Computed values

Calculations on the reaction MoO2Br* + H2 → MoHO2* + HBr on amorphous SiO2 with 4.1 OH per nm², carrying the product of O-H* + MoO2Br2 → O-MoO2Br* + HBr (1.45 nm² cell) with optB88-vdW//r2SCAN+rVV10 (remark: not checked against measurements; one patch of a glass that a learned potential made; the reference surface relaxed to a lower form; the slab has a lower form) yield a ΔEr for forming the adsorbed products from the non-interacting reactants of 1.12 eV, a ΔE, separated reactants → separated products of 1.44 eV and a desorption energy of the gaseous by-product of 0.32 eV.

Calculations on the elementary step cyclo[CH(CH2CH3)CH2CH2CH2CH2CH2]* → cyclo[C(CH2CH3)CH2CH2CH2CH2CH2]* + H* on the Mo(321) surface with rev-vdW-DF2 (remark: not checked against measurements) yield a ΔrE for separately adsorbed species of -0.47 eV.